crystal & space group & functional & result \\
\hline
TaOS & Cmmm, no. 65 & r²SCAN & volume per atom 15 A^3/atom \\
Ni$_6$SbSe$_2$ & I4mm, no. 107 & GGA-PBE & formation energy from the elements -0.1 eV atom⁻¹ \\